Calculated properties

| Formula | Case | Functional | Remark | Result |
|---|---|---|---|---|
| regular Sn-Al bond with added F near the interface of amorphous Al2O3 on SnO(001) | 0.7 Å into the SnO from interface 1 | HISS | one site in one model; the passivant doesn't stay bonded at the defect; not checked against measurements | passivation energy ΔE_pass w.r.t. molecular F2 at EF − E_VBM = Eg/2 in SnO (< 0 if exothermic) -3.63 eV; ΔE_pass for HF → 1/2 H2 passivation (exothermic < 0), EF at midgap of SnO -0.59 eV |
| near-interface Ga dangling bond (three N neighbours) with an extra F, Si3N4 on GaN(1-100) | 0.6 Å into the GaN from interface 1 | HISS | one site in one model; the site was built around H, so may be tight; a lower structure may be missing; the passivant also bonds to other atoms; not checked against measurements | passivation energy ΔE_pass w.r.t. molecular F2 at EF − E_VBM = Eg/2 in GaN (< 0 if exothermic) -3.11 eV; ΔE_pass for HF → 1/2 H2 passivation (exothermic < 0), EF at midgap of GaN -0.07 eV |
| Si dangling bond (backed by two Si and one O) with added F near the interface of SiO2 on Si0.75Ge0.25(001) strained to Si | 0.8 Å into the Si0.75Ge0.25 from interface 2 | HSE06 | one site in one model; the site was built around H, so may be tight; a lower structure may be missing; not checked against measurements | passivation energy ΔE_pass w.r.t. molecular F2 at EF − E_VBM = Eg/2 in Si0.75Ge0.25 (< 0 if exothermic) -4.85 eV; ΔE_pass for HF → 1/2 H2 passivation (exothermic < 0), EF at midgap of Si0.75Ge0.25 -1.95 eV |
| O vacancy plus 2 F close to the interface between SiO2 and 4H-polytype SiC(11-20) | 0.6 Å into the amorphous SiO2 from interface 1 | HSE06 | one site in one model; not checked against measurements | passivation reaction energy referenced to F2 molecules, with the Fermi level at midgap of 4H-SiC (negative = exothermic) -7.39 eV; passivation reaction energy (negative if exothermic) from 2 HF, releasing H2 (Fermi level at mid-gap of 4H-SiC) -1.58 eV |